Calculated properties

With HSE06 hybrid DFT, we obtain for LaYSc2O6 [Pmn2_1] an a-axis lattice constant of 7.994 Å, a b lattice parameter of 5.754 Å and a lattice parameter c of 5.541 Å.

With r2SCAN meta-GGA, we obtain for iodine incorporated on the tellurium sublattice (ITe) (site 2 of 7) in ordered Cd0.125Zn0.875Se0.125Te0.875 [P1] (1/14 substitution) an a-axis lattice constant of 4.365 Å, a b lattice parameter of 8.338 Å, a lattice parameter c of 13.46 Å, an average nearest-neighbor distance at the 4-coordinate dopant site of 2.914 Å and a relative variation of the volume per atom of 1.591 %.

With DFT (PBEsol), we obtain for TiVN [P3m1] an a-axis lattice constant of 2.897 Å, a lattice parameter c of 4.574 Å, a mass density of 5.634 g/cm^3, a nearest-neighbor distance averaged over all atoms of 2.019 Å and a shortest interatomic contact of 2.003 Å.

With HSE06 hybrid DFT, we obtain for Se substituting for S (3-fold site) in SnGe4S2Te3 [Cm] (1 in 6) (remark: doubtful: the cells may differ in a second way, such as a distortion that only some of them made, so their differences needn't come from the stated change) an a-axis lattice constant of 7.648 Å, a b lattice parameter of 4.198 Å, a lattice parameter c of 16.78 Å and a relative variation of the volume per atom of 3.615 %.